DFT results

With r2SCAN+rVV10, we obtain for a bilayer of α-In2Se3-type Al2Se3 (fourfold side up) on α-In2Se3-type Al2Se3 (fourfold side down) with its upper layer shifted 5/12 of the cell's long diagonal from AbBcA AcBbA stacking (sites lettered from the bottom, anions in capitals, AbBcA BaCcB is at 1/3) (remark: not checked against measurements) a relative energy ΔE (reference: AbBcA BaCcB stacking) of 7.90 meV per unit cell, an interlayer distance between facing atomic planes of 3.419 Å and an electrostatic potential offset between vacuum plateaus (top minus bottom) of 11.0 mV.

With optB86b-vdW, we obtain for a bilayer of α-In2Se3-type Al2Te3 (fourfold side up) on α-In2Se3-type Al2Te3 (fourfold side down) midway between AbBcA BaCcB and AbBcA CbAaC stacking (site letters run upward through the stack, cations lowercase and anions uppercase) (remark: not checked against measurements; sensitive to the choice of valence shells) a relative energy ΔE (reference: AbBcA BaCcB stacking) of 21.73 meV per unit cell and an interlayer distance between facing atomic planes of 3.522 Å.